[HSE06 on r²SCAN geometries] InGaZnO4 in a low-density amorphous state at 5.53 g/cm³, O atom (bonded to 1 In and 2 Ga; 3.54 Å from the defect) at an O vacancy (charge +2; the missing O was bonded to 1 Ga and 2 Zn; nearest metals Zn at 2.3 Å, Ga at 2.3 Å, Ga at 3.0 Å, Zn at 3.2 Å and Ga at 3.8 Å) (remark: such values missed their lab check; a learned potential made the glass; includes a lasting rearrangement of the glass): electric quadrupole coupling constant C_Q of the O-17 nucleus = 5.27 MHz